Simulation summary

Compound  Case  Theory  Remark  Result
SiHCl3* dissociation to SiCl3* + H* at the (110) surface of molybdenum  -  RPBE//rev-vdW-DF2  not checked against measurements  reaction energy E_rxn, non-interacting separate adsorbates -2.18 eV
thermal ALD of CuAl2 on Al-terminated θ-CuAl2(001) from Cu(hfac)(vtms), then Al(N(CH3)2)3, then H2  doses: 10 Pa for 2 s then 100 Pa for 10 s then 100 Pa for 10 s, with 5 s purges, hfac: hexafluoroacetylacetonate, vtms: vinyltrimethylsilane, SiC5H12  a mean-field microkinetic model on RPBE//rev-vdW-DF2 (worse than guessing on published processes)  this model missed its lab check; the model has no sink for the precursor's carbon, so any that stays limits growth; saturation is unsure, as dense layers rebuild the surface; no growth of CuAl2, with solid C favoured; that may be false, as this functional puts deposition too far uphill  net number of Al atoms deposited per unit area per cycle at 200 °C 0.00 atoms/nm²; net number of Cu atoms deposited per unit area per cycle at 200 °C 0.00 atoms/nm²; net number of Al atoms deposited per unit area per cycle at 300 °C 0.00 atoms/nm²; net number of Cu atoms deposited per unit area per cycle at 300 °C 0.00 atoms/nm²